TaNb2Ge6 (#21) by PET-MAD-S 1.6 (machine-learned potential) => polycrystalline shear modulus in the Voigt-Reuss-Hill approximation 115.9 GPa, Young's modulus (Voigt–Reuss–Hill average) 272.2 GPa, largest normal-mode wavenumber at the simulation cell's Brillouin-zone center 252.9 1/cm, alloy formation enthalpy from the P6222 parent compounds TaGe2 and NbGe2 0.065 meV atom⁻¹